DFT results

Mn2Mg2S3Se (R3m) / DFT-PBEsol (remark: not the ground state) / volume 22.7 Å3/atom
IrZrLiGe (F-43m) / MS2 / volume 15.1 Å3/atom
half-Heusler PdMgSb / PET-OMat-S (machine-learned potential) / volume 21.4 Å3/atom
In3AlZn2Y6 (I4mm) / r²SCAN+SOC / volume 24.7 Å3/atom
Pb3CdSe3Te (R3m) / optB88-vdW / volume 30.2 Å3/atom
Ca2PtH4 (I4/mmm) / DFT (LDA) / volume 11.3 Å3/atom
Zr2HfCa3N6 (C2/m) / SOGGA / volume 12.9 Å3/atom
GaSc3N4 (Pmmm) / DFT-r2SCAN / volume 11.0 Å3/atom